HSE06 ΔSCF on r2SCAN geometries run on cubic CdTe, H-In pair (H_{i}–In_{Cd}), charge 0, atom: Te with 1 In at 2.83 Å and 3 Cd at 2.86 to 2.87 Å, 2.8 Å from the defect (remark: such values missed their lab check, which had only other elements) finished: core-level Te 3d binding-energy shift (relative to the perfect crystal) = 0.10 eV
r2SCAN ΔSCF run on monoclinic Ga2O3, Te at the O position (TeO), charge +2, on the O site with 3 Ga at 1.84 to 1.94 Å, atom: Te with 1 O at 2.04 Å and 4 Ga at 2.53 to 3.11 Å, part of the defect (remark: such values missed their lab check, which had only other elements) finished: core-level Te 3d binding-energy shift (relative to Te on O's site at charge 0) = 2.42 eV, initial-state part of the Te 3d shift (relative to Te on O's site at charge 0) = 2.31 eV, final-state (screening) part of the Te 3d shift (relative to Te on O's site at charge 0) = 0.11 eV